Simulation summary

Calculations on LaYAl2 (#225) with HSE06 (remark: doubtful: it includes the strain energy of another functional's geometry) yield a ΔEf of -0.47 eV/atom.
With r2SCAN+D3(BJ), we obtain for CSe2 (#136) (started as P42/mnm) a ΔEf of 0.68 eV/atom.
With r2SCAN, we obtain for Ba2Rh2Zn (#166) a ΔEf of -0.34 eV/atom.
Calculations on Ti4GaSn (#187) with LAK yield a ΔEf of -0.32 eV/atom.
With HSE06, we obtain for chalcopyrite MgSiAs2 (remark: doubtful: it includes the strain energy of another functional's geometry) a ΔEf of -0.41 eV/atom.
With r2SCAN, we obtain for Ru2RhNi2Pt5 (#166) a ΔEf of 0.21 eV/atom.
Calculations on Y4CuAg2In (#166) with PET-MAD-S 1.6 (machine-learned potential) yield a ΔEf of -0.38 eV/atom.
Calculations on CaSn2Te3 (P-3m1) with BEEF-vdW yield a ΔEf of -0.73 eV/atom.
With r2SCAN, we obtain for NiAuSn4 (#123) a ΔEf of -0.06 eV/atom.
Calculations on Ti4TaAl5 (#123) with WC (remark: doubtful: it includes the strain energy of another functional's geometry) yield a ΔEf of -0.38 eV/atom.
With HSE06, we obtain for Ta4Ni (#87) a ΔEf of 0.03 eV/atom.
With SevenNet-l3i5 (machine-learned potential), we obtain for TiW2Al2 (#127) (remark: doubtful: it relaxed to a cell whose proportions differ from the given one's by over 8%) a ΔEf of 0.06 eV/atom.